GaNSr [P4/nmm], temperature: 100 by Boltzmann equation in the hybrid HSE06 (remark: without scattering by electrons; metallic, and in good metals electrons carry most of the heat; the lattice part leaves out scattering by electrons, so may be too high) -> mean lattice thermal conductivity at 100 K by the Boltzmann equation in HSE06 9.93 W/(m K), lattice thermal conductivity in its worst direction at 100 K by the Boltzmann equation in HSE06 5.91 W/(m K), ratio of the best direction's lattice thermal conductivity to the worst's at 100 K by the Boltzmann equation in HSE06 2.02